DFT results

With PBEsol, we obtain for HfTi3As2 (space group #107) a resistivity anisotropy ρ_max/ρ_min of 3.40, a ρph(300 K) along the most conductive axis of 15.27 μΩ-cm and a resistivity of a square wire of width 8 nm at room temperature of 29.7 μΩ-cm.
With DD-r²SCANH with spin-orbit coupling, we obtain for CaTa2O6 (space group P-3) a DD-r2SCANH minimum direct gap minus fundamental gap of 0.02 eV.